* Hf3 Te1 in Pm$\bar{3}$n, #223: r²SCAN net moment 0.00 μB/atom
* Mg1 Sb2 in I4$_1$22, #98, temperature: 300, bands: hse06, carriers: holes, doping: 19: AMSET without the carriers' screening of phonons (r2SCAN's bands fitted to HSE06's, with spin-orbit coupling) Seebeck coefficient with 10¹⁹ holes per cm³ at 300 K by AMSET 306 μV/K, peak power factor with holes at 300 K by AMSET 39.2 μW/(cm K²), peak power factor with holes at 300 K by AMSET along the best axis 42.3 μW/(cm K²), ratio of the best axis's peak power factor with holes at 300 K by AMSET to the worst axis's at that doping 1.3, peak figure of merit with holes at 300 K for an assumed lattice 0.68